We ran ωB97M-V//r²SCAN+rVV10 on the reaction Si-H* + B2H6 → Si-B2H5* + H2 on dimerized Si(100)-(2×1) surface saturated with one H atom per dimer atom (A = 1.18 nm² per cell) (remark: r2SCAN+rVV10 missed its lab check on barriers; a lower path may exist; other bonds change too) and found that its activation barrier from the adsorbed state is 1.82 eV and its apparent barrier (transition state vs. separated reactants) is 1.56 eV.
We ran HSE06-D3(BJ)//r²SCAN+rVV10 with a CCSD(T) cluster correction on the etch step (*O)2Si(CH3)2 + HF(g) + H2O(g) → (*O)SiF(CH3)2 + *OH + H2O(g) (HF breaking the Si-O back bond, with H2O as the proton's relay) on amorphous SiO2 functionalized with Si-CH3 at 4.1 groups per nm² (Si center, neighbors before reaction O (1.64 Å), O (1.65 Å), C (1.84 Å) and C (1.85 Å), scission of the 1.65 Å bond, 1.45 nm² cell) (remark: r2SCAN+rVV10 missed its lab check on barriers; a lower adsorbed state, with the proton already passed, may exist; may include the release of crowding strain; one patch of a glass that a learned potential made; one site of one small amorphous model) and found that its activation energy from the adsorbed state is 1.54 eV.